According to r2SCAN, Zn solute at the fcc Ir Σ5 (001) twist grain boundary (solute coverage of one atom per 0.74 nm²) (remark: this method missed its lab check) has a ΔE_seg for the most stable segregation site, bulk Ir substitutional reference (negative = attractive) of -0.33 eV.